First-principles data

Task: estimate the r2SCAN result for Ca3Pd3In (Cmcm).
Answer: resistivity times mean free path along worst axis 29.4 ×10⁻¹⁶ Ω m²

Q: What does r2SCAN give for orthorhombic Pd8InGe2 (palladium indium germanide) (Immm)?
A: The resistivity times mean free path along worst axis is 18.0 ×10⁻¹⁶ Ω m².

Task: estimate the r2SCAN result for rhombohedral Mg-Au-Zn-Sn compound Mg2Au4ZnSn (R-3m).
Answer: resistivity times mean free path along worst axis 13.0 ×10⁻¹⁶ Ω m²

Q: What does r2SCAN give for tetragonal Sr-Pt-Zn-Ga compound Sr2Pt4ZnGa3 (P-4m2)?
A: The resistivity times mean free path along worst axis is 26.3 ×10⁻¹⁶ Ω m².

Q: What does r2SCAN give for monoclinic Ni-Cu-Zn compound Ni3Cu2Zn2 (C2/m)?
A: The resistivity times mean free path along worst axis is 9.39 ×10⁻¹⁶ Ω m² and the spin polarisation of current is 48 %.

Task: estimate the r2SCAN+rVV10 result for hexagonal Ho-Co-Bi compound Ho6CoBi2 (P-62m).
Answer: resistivity times mean free path along worst axis 63.1 ×10⁻¹⁶ Ω m² and spin polarisation of current 53 %

Q: What does r2SCAN give for rhombohedral Ni-Pt compound NiPt3 (R-3m)?
A: The resistivity times mean free path along worst axis is 16.1 ×10⁻¹⁶ Ω m² and the spin polarisation of current is 3 %.

Task: estimate the r2SCAN result for SrNi4C (P6/mmm).
Answer: resistivity times mean free path along worst axis 32.6 ×10⁻¹⁶ Ω m²